Simulation summary

formula & space group & method & result \\
\hline
Li$_3$LaPu$_2$S$_6$ & C2/m, monoclinic & r2SCAN & electron effective mass 29.00 m_e \\
Sr$_2$Ni$_5$Si$_4$ & C2/m, monoclinic & r2SCAN & bulk modulus 74 GPa \\